PBEsol on HSE06 geometries run on wurtzite GaN in P63mc, Mn on Ga's site next to Zn on Ga's site, charge -1, spin 2, about Cs symmetry, nucleus: N with 1 Mn at 1.89 Å, 2 Ga at 1.91 Å and 1 Zn at 2.09 Å, 1.89 Å from the atom with the most spin (remark: the sign means little, as η is near 1) finished: quadrupole coupling eQVzz/h of ¹⁴N = 0.78 MHz
r2SCAN on HSE06 geometries run on 2H-aluminum nitride, oxygen at the nitrogen position neighboring oxygen at the nitrogen position, charge +1, spin 1/2, about Cs symmetry, nucleus: N with 4 Al at 1.88 Å, 3.59 Å from the atom with the most spin (remark: this charge is never the stable one) finished: quadrupole coupling eQVzz/h of ¹⁴N = 0.17 MHz, net spin on the atom (in its Voronoi cell) = 0.077 electrons
r2SCAN on HSE06 geometries run on h-BN in P63/mmc, Be on B's site next to C on N's site, at the measured lattice, charge +1, spin 1/2, about Cs symmetry, nucleus: N with 2 B at 1.46 Å and 1 Be at 1.67 Å, with the most spin, mean of 2 alike finished: quadrupole coupling eQVzz/h of ¹⁴N = 2.64 MHz, net spin on the atom (in its Voronoi cell) = 0.420 electrons
HSE06 run on beta-silicon nitride in P63/m, #176, rhodium in an interstitial position, charge +2, spin 1/2, about Ci symmetry, nucleus: N with 3 Si at 1.78 to 1.80 Å and 1 Rh at 2.29 Å, 2.29 Å from the atom with the most spin, mean of 2 alike, the lower in isotropic coupling's size of 2 such (remark: the sign means little, as η is near 1) finished: quadrupole coupling eQVzz/h of ¹⁴N = -0.68 MHz, field-gradient asymmetry η = 0.90